{"formula": "lithium trisilicate", "sg": "No. 57", "xc": "r²SCAN+rVV10", "remark": "doubtful", "hole conductivity effective mass (directional harmonic mean) [m0]": 4.715}
{"formula": "LaCdSbS", "sg": "No. 166", "case": "on the lattice of LaZnSbS", "xc": "PBEsol", "hole conductivity effective mass (directional harmonic mean) [m0]": 0.404}
{"formula": "Sr₅B₃O₉F", "sg": "No. 8", "case": "on the lattice of Ca5B3O9F", "xc": "PBEsol", "hole conductivity effective mass (directional harmonic mean) [m0]": 2.837}
{"formula": "corundum-type indium(III) sulfide", "case": "+3.6% shear strain between [11-20] and [1-100]", "xc": "BEEF-vdW", "remark": "doubtful", "hole conductivity effective mass (directional harmonic mean) [m0]": 0.697}
{"formula": "lithium tantalate", "sg": "No. 62", "case": "at 3 GPa", "xc": "r2SCAN", "remark": "doubtful", "hole conductivity effective mass (directional harmonic mean) [m0]": 3.512}
{"formula": "RbYO₂", "sg": "No. 166", "xc": "PBEsol", "remark": "doubtful", "hole conductivity effective mass (directional harmonic mean) [m0]": 1.027}
{"formula": "Cd2Hg2Te3S", "sg": "P1", "xc": "r²SCAN+D3(BJ)", "remark": "doubtful: the gap is so narrow that the bands may be inverted", "hole conductivity effective mass (directional harmonic mean) [m0]": 0.085}
{"formula": "Rb4CdZnSn2", "sg": "C2/m", "xc": "optB86b-vdW", "hole conductivity effective mass (directional harmonic mean) [m0]": 0.977}
{"formula": "Mg₃Hg₂S₄Se", "sg": "No. 119", "xc": "v2-sregTM", "hole conductivity effective mass (directional harmonic mean) [m0]": 0.490}
{"formula": "LaScH₂I₄", "sg": "No. 12", "xc": "vdW-DF-C09", "hole conductivity effective mass (directional harmonic mean) [m0]": 1.551}
{"formula": "tin carbide", "sg": "No. 186", "case": "+1.6% uniaxial strain along [11-20], other dimensions held", "xc": "TPSS", "hole conductivity effective mass (directional harmonic mean) [m0]": 0.167}
{"formula": "chalcopyrite ZnSiP2", "sg": "I-42d", "experimental value": "hole mass 0.4 m_e (300 K, Hall effect)", "xc": "GLLB-SC", "hole conductivity effective mass (directional harmonic mean) [m0]": 0.328}